Computed values

r²SCAN run on GaZrO4 (space group C2/m) finished: formation energy per atom = -2.63 eV atom⁻¹
r2SCAN+rVV10 run on Ag5PO4 (space group P-1) finished: formation energy per atom = -0.99 eV atom⁻¹
r²SCAN run on zinc aluminum selenide (space group P-42m) finished: formation energy per atom = -0.72 eV atom⁻¹
r²SCAN run on CaCrAs (space group P4/nmm) finished: formation energy per atom = -0.83 eV atom⁻¹